- C₄H₁₁NO₂Te (Pmn2₁, no. 31): r2SCAN+D4 calculated bandgap 3.11 eV
- delafossite YCuO2 (R-3m), +2.4% biaxial strain in the (10-10) plane: QSGW calculated bandgap 5.13 eV; vs observed: unstrained YCuO2 (phase not stated): optical gap 3.5 eV
- SnSbSe₂ (P2₁/m, no. 11), under biaxial strain of -1.5% in the (001) plane: hybrid DFT (HSE06) calculated bandgap 0.00 eV
- NbWMo (Cmme, no. 67), at 16 GPa: DFT-PBEsol calculated bandgap 0.00 eV
- BaSrBi₄O₁₂ (C2/m, no. 12), under biaxial strain of +0.8% in the (001) plane: DSH calculated bandgap 3.76 eV
- C₁₄H₁₂Cl₆Si₂ (P1̄, no. 2): r2SCAN+rVV10 calculated bandgap 4.44 eV
- LuInSn₂ (P4/nmm, no. 129), +3% shear deformation between [110] and [001]: HSEsol calculated bandgap 0.00 eV
- Y3Ru2Zn4 (C2/m), +2% biaxial strain in the (001) plane: optB88-vdW calculated bandgap 0.00 eV